Calculated properties

When amorphous Zr57Ta43 oxide is calculated with r2SCAN+rVV10 (remark: a learned potential made the glass), the density is 6.678 g/cm³, the Young's modulus is 117 GPa, the mean coordination of the cations is 6.25, the mean bond length is 2.071 Å and the formation energy is -3.36 eV/atom.

We ran r2SCAN+rVV10 on amorphous IGTO (In:Sn:Ga = 40:37:23) (remark: a learned potential made the glass) and found that its density is 6.481 g/cm³, its Young's modulus is 122 GPa, its mean coordination of the cations is 5.61, its mean bond length is 2.077 Å and its formation energy is -1.82 eV/atom.

We ran r2SCAN+rVV10 on amorphous La27.6Hf6.9Al5.2Si3.4O31.3N25.6 (remark: a learned potential made the glass) and found that its density is 6.291 g/cm³, its Young's modulus is 88.9 GPa, its mean coordination of the cations is 5.57, its mean bond length is 2.350 Å and its formation energy is -2.62 eV/atom.

We ran r2SCAN on amorphous Si38.9Ba2.9O13.4N44.8 (remark: a learned potential made the glass) and found that its static dielectric constant is 8.39.